| crystal | space group | theory | bulk modulus B_0 [GPa] |
|---|---|---|---|
| SiSbH | P3m1 | SevenNet-0+D3(BJ) (machine-learned potential) | 26 |
| IrRhZnAl | F-43m | PET-MAD-S 1.6 (machine-learned potential) | 198 |
| BaTiP2O8 | P-3m1 | GGA-PBEsol | 78 |
| PdAg7 | Fm-3m | GGA-PBEsol | 129 |
| TaWNb8 | P-1 | MACE-MPA-0 (machine-learned potential) | 188 |
| Bi8Pd3Rh | C2/m | PET-MAD-S 1.6 (machine-learned potential) | 37 |
| Ba3CoN2O | P4/mmm | HSE | 49 |
| CaAgCdSi2 | I-4m2 | GGA-PBEsol | 78 |